Task: estimate the DFT-PBEsol result for Ba2VO3 (space group C2/m).
Answer: ⟨d⟩ from the Ba site to its 6 NNs 2.659 Å